TPSS run on orthorhombic Sc₃Mn₂IrSnGe₂ [Amm2] finished: net spin moment = 0.7 Bohr magnetons per atom
HSE03 run on HfMn2 [P63/mmc] (remark: doubtful) finished: net spin moment = 0.9 Bohr magnetons per atom
DFT (r2SCAN) run on rhombohedral LiDySe₂ [R-3m] finished: net spin moment = 1.2 Bohr magnetons per atom
hybrid DFT (HSE06) run on Sc2V3O8 [C2/m], (100) surface, 14.9 Å film finished: net spin moment = 0.4 Bohr magnetons per atom
DFT (PBEsol) run on cubic CrSbSe (0 0 1) surface [P2₁3], d_slab = 9.4 Å finished: net spin moment = 1.0 Bohr magnetons per atom
DFT (r2SCAN) run on Mn2TiSe4 [Cm], (010) surface, 7.0 Å film finished: net spin moment = 1.4 Bohr magnetons per atom
HISS run on VW2GeSi5 [Fmm2], (100) surface, 6.8 Å film finished: net spin moment = 0.2 Bohr magnetons per atom
SOGGA run on orthorhombic Co₂Pt₇ [Fmmm] finished: net spin moment = 0.7 Bohr magnetons per atom
r2SCAN+rVV10 run on orthorhombic Co₃Si (1 1 0) surface [Cmcm], d_slab = 14.2 Å finished: net spin moment = 0.9 Bohr magnetons per atom
EV93 run on trigonal FeCoNi₂ [P-3m1] finished: net spin moment = 1.4 Bohr magnetons per atom
DFT (r2SCAN) run on tetragonal ScMnGe (1 0 0) surface [P4/nmm], d_slab = 9.5 Å finished: net spin moment = 1.0 Bohr magnetons per atom
DFT (PBEsol) run on orthorhombic TbNiAl₂ (0 0 1) surface [Cmcm], d_slab = 3.4 Å finished: net spin moment = 1.5 Bohr magnetons per atom
DFT (PBEsol) run on trigonal TiVN (11-20) surface [P3m1], d_slab = 5.8 Å finished: net spin moment = 0.2 Bohr magnetons per atom
SOGGA run on Ni2Sn3, (0001) film, about 11 Å thick, with Co for the outermost Ni finished: net spin moment = 0.1 Bohr magnetons per atom
v2-sregTM run on FePt2Au [P4/mmm], (110) surface, 5.9 Å film finished: net spin moment = 1.0 Bohr magnetons per atom
DFT (r2SCAN) run on CsReCl₆, (11-20) film, around 14 Å in thickness, indices relative to the ordered structure's axes, outermost Cl exchanged for I finished: net spin moment = 0.2 Bohr magnetons per atom
DFT (r2SCAN) run on hexagonal ScNi₅ [P6/mmm] finished: net spin moment = 0.3 Bohr magnetons per atom
DFT (r2SCAN) run on MoO2 [Fm-3m] finished: net spin moment = 0.7 Bohr magnetons per atom
DFT (r2SCAN) run on Rb2NiBr5 [I4mm], (100) surface, 7.4 Å film finished: net spin moment = 0.1 Bohr magnetons per atom
HISS run on trigonal TbAl₂Ge₂ [P-3m1] finished: net spin moment = 1.1 Bohr magnetons per atom
hybrid DFT (HSE06) run on tetragonal Rh₅CoAl₄ (1 1 0) surface [P4/mmm], d_slab = 4.2 Å finished: net spin moment = 0.4 Bohr magnetons per atom
HSEsol run on tetragonal Hf₂CrN₃ (0 0 1) surface [I4/mmm], d_slab = 6.6 Å finished: net spin moment = 0.5 Bohr magnetons per atom
DFT (r2SCAN) run on Fe2Pt2PdNi [Cm], (010) surface, 5.7 Å film finished: net spin moment = 1.5 Bohr magnetons per atom
LDA+U run on monoclinic PbCuF₄ (0 1 0) surface [C2/m], d_slab = 5.7 Å finished: net spin moment = 0.2 Bohr magnetons per atom